[LDA] cubic NiSn₂ (Fm-3m): computed energy band gap = 0.00 eV
[PBEsol] triclinic Be₂SnSiSb₃As (P1): computed energy band gap = 0.00 eV
[HSE06] V3B2 (P4/mbm), (101) surface, 5.3 Å film: computed energy band gap = 0.00 eV; vs measured: bulk V3B2 (P4/mbm): band gap 0 eV (metallic, no gap)
[HISS] orthorhombic InGa₂As₃ (C222₁): computed energy band gap = 1.25 eV
[PBEsol] hexagonal Sc₂Fe₃Cu (P6₃/mmc): computed energy band gap = 0.00 eV
[HSE06] tetragonal dizirconium silicide(1 0 0) slab (I4/mmm), 5.8-Å-thick slab: computed energy band gap = 0.00 eV; vs measured: bulk Zr2Si (tetragonal, I4/mcm): band gap 0 eV (metallic, no gap)
[HSE06] orthorhombic HfCoGe(0 0 1) slab (Pnma), 3.6-Å-thick slab: computed energy band gap = 0.00 eV
[HSE06] rhombohedral FeRu₂B₃ (R32): computed energy band gap = 0.00 eV
[HISS] trigonal SrMg₂As₂ (P-3m1): computed energy band gap = 2.24 eV
[HISS] IrCoGa2 (P4/mmm), (110) surface, 6.3 Å film: computed energy band gap = 0.00 eV
[SG4] triclinic LaNiCu₂ (P-1): computed energy band gap = 0.00 eV
[LDA (VWN)] Sr₃Rh₄Zn₂, film with its surfaces parallel to the (001) planes, thickness: approx. 8 Å, indexing: ordered cell, substitution: Ir for outermost Rh: computed energy band gap = 0.00 eV
[HSE06] orthorhombic Pb₈Sn₂S₈TeSe (Amm2): computed energy band gap = 0.96 eV
[HSE06] trigonal CaAg₂S₂ (P-3m1): computed energy band gap = 1.84 eV
[TM] MgScAu2Si2 (P-6m2), (11-20) surface, 8.4 Å film: computed energy band gap = 0.00 eV
[HSE06+D3] rhombohedral CaPS₃ (R-3), 2D sheet, 3L: computed energy band gap = 3.95 eV